DFT results

Formula & Symmetry & Case & Theory & Remark & Result \\
\hline
CaGa$_{4}$O$_{7}$ & C2/c & - & LC-ωPBE & - & calculated largest spacing between adjacent energy levels near the Fermi level 10.09 eV; calculated ε(lowest unoccupied) − ε(highest occupied) 10.09 eV \\
Cs2IrCl4IBr & I4mm & - & SCAN+rVV10 & - & mean density of states in a window of roughly ±0.4 eV centred on E$_{F}$ 0.583 states/eV per atom; degree of spin polarisation around E$_{F}$ -40.58 %; largest local magnetic moment (spin contribution) 0.571 Bohr magnetons \\
MgRh$_{2}$Zn$_{3}$(0 1 0) & P2$_{1}$/m & 6.0-Å-thick slab & AM05 & doubtful: it includes the strain energy of another functional's geometry & γ$_{surf}$ 1.92 J/m^2 \\
hexagonal delafossite ScCuO$_{2}$ & - & point defect Nb$_{Sc}$, site fraction 1/8 & DFT-r2SCAN & - & M$_{tot}$ per cell 2 Bohr magnetons \\
HfTa$_{3}$V$_{8}$ & P3m1 & neutral vanadium antisite on the Ta site (next to 1 Hf, 3 Ta and 12 V), 36 atoms per supercell, pure elements as reference & DFT-HSE06 & doubtful: it includes the strain energy of another functional's geometry & formation enthalpy 0.93 eV \\
SrZn$_{3}$Sb$_{3}$ & R$\bar{3}$ & point defect Ga$_{Sb}$, site fraction 1/12 & DFT-r2SCAN & - & cell parameter along the c axis 23.75 Å; mean dopant–neighbour distance over the 4 closest atoms 2.612 Å; relative change in mean atomic volume -0.409 % \\
Ti3AlC & Pm-3m & - & AM05 & - & mean density of states in a window of roughly ±0.4 eV centred on E$_{F}$ 0.669 states/eV per atom \\
Cu$_{2}$ZnO$_{4}$ & Fd$\bar{3}$m & - & DFT-r2SCAN & - & largest local magnetic moment (spin contribution) 0.952 Bohr magnetons \\
HfZrO & P21/c & V substituting for Zr, 1 in 8 & r2SCAN+SOC & - & mean density of states in a window of roughly ±0.4 eV centred on E$_{F}$ 0.377 states/eV per atom \\
In$_{3}$Ga$_{5}$N$_{8}$ & Pm & - & DFT-HSE06 & - & calculated largest spacing between adjacent energy levels near the Fermi level 1.861 eV; calculated ε(lowest unoccupied) − ε(highest occupied) 1.861 eV \\
Ti$_{5}$Se$_{4}$ & I4/m & point defect Nb$_{Ti}$ (7-fold site), site fraction 1/15 & DFT-PBEsol & - & mean density of states in a window of roughly ±0.4 eV centred on E$_{F}$ 0.691 states/eV per atom \\
VW$_{4}$Si$_{10}$(0 0 1) & Fmmm & 11.3-Å-thick slab & DFT-PBEsol & - & γ$_{surf}$ 2.59 J/m^2 \\